DFT results

We ran transition-state theory on r2SCAN+rVV10 on a single S adatom on bare TiC(100) (remark: this method missed its lab check on barriers) and found that its single-path hopping rate in the most favorable direction at 25 °C is 0.0082 s⁻¹, its single-path hopping rate in the most favorable direction at 100 °C is 5.2 s⁻¹, its single-path hopping rate in the most favorable direction at 250 °C is 7900 s⁻¹ and its single-path hopping rate in the most favorable direction at 400 °C is 460000 s⁻¹.

When scission of surface-bound CHC(O)CCHCHC into surface-bound CCHCHCCO and CH on Pt(111) is calculated with harmonic transition-state theory on r2SCAN+rVV10//rev-vdW-DF2 (remark: the same calculation in rev-vdW-DF2 missed its lab check on barriers), the log10 of the forward rate coefficient in s⁻¹ at 200 °C is 3.7, the log10 of the forward rate coefficient in s⁻¹ at 300 °C is 5.4, the log10 of the forward rate coefficient in s⁻¹ at 400 °C is 6.6 and the log10 of the site-normalized backward rate constant in s⁻¹ at unit coverages, 300 °C is -2.8.

When the Al(C2H5)3 adsorbate on the IrAl(110) slab with mixed Al–Ir termination and a pre-existing Cl adlayer of 6.8 atoms/nm² (periodic surface cell of 1.02 square nanometres) is calculated with optB88-vdW//rev-vdW-DF2 (remark: the same calculation in rev-vdW-DF2 missed its lab check on clean surfaces; an adsorbed state may be short-lived; it may split as it lands), the adsorption energy (negative values indicate binding) is -1.48 eV.

When Ru(Me-amd)2(CO)2 adsorbed on Ru(0001) precovered with 13.2 Al per nm² (1.59 nm² cell, Me-amd: N,N'-dimethylacetamidinate) is calculated with rev-vdW-DF2 (remark: this method missed its lab check on clean surfaces; the search may have missed a lower arrangement of the layer; the clean surface was searched harder than the layer; it binds differently on the clean surface), the E_ads − E_ads(clean surface), positive if weaker is 2.89 eV.

We ran rev-vdW-DF2 on Si-terminated ZrSi2(021) with one Zr atom 4.3 Å below the surface replaced by F (lattice parameters c < a < b, F relaxed off-site) and found that its r(F–nearest Zr) is 2.20 angstrom.

When an O atom (bonded to 2 Ga and 1 Zn; to 1 In, 1 Ga and 2 Zn without the defect; 3.12 Å from the defect) at an O vacancy (charge +2; the missing O was bonded to 3 Ga; nearest metals Ga at 2.3 Å, Ga at 2.3 Å, Ga at 2.9 Å, Zn at 3.0 Å and Ga at 3.0 Å) in amorphous In-Ga-Zn oxide (In:Ga:Zn = 1:4:1) is calculated with LAK on r2SCAN geometries (remark: such values missed their lab check; a learned potential made the glass; includes a lasting rearrangement of the glass), the ¹⁷O NMR quadrupolar coupling parameter C_Q is 5.62 MHz.

When an F atom (in F6W; bonded to W, and to Al of the surface; one of 2 alike) of reacted WF6 (turned into F6OW (with O from the slab, on Al)) on (10-10) surface of AlN with one OH group bound to each outermost aluminum atom and one hydrogen atom to each outermost nitrogen atom (at a coverage of 1.08/nm²) is calculated with r2SCAN on r2SCAN+rVV10 geometries (remark: the surface is metastable, as it has a lower form; other products may be lower), the ground-state Bader charge of F is -0.84 e, the q_Bader(F) with the core hole (hole charge included) is -0.09 e, the Bader electrons gained by the adsorbate upon core-hole creation (overestimates the charge transfer) is 0.13 and the spread of the F 1s initial-state shifts across like atoms (highest minus lowest) is 0.26 eV.

When the reaction La-O + H2S → La-SH + H-O of one molecule with one La-O bond in amorphous La2Si2O7 (at one 2.64 Å bond picked for a low transition state and for a low product, with the attacked La bonded to 9 O, and the leaving O to 3 La at angles of 95° and 138° to the bond) is calculated with r2SCAN on r2SCAN+rVV10 geometries (remark: not checked against measurements; a learned potential made the glass; other bonds change too; the search is unsure in glasses with a metal), the energy of the pre-reaction complex relative to the gas-phase molecule and the bare glass is -0.24 eV.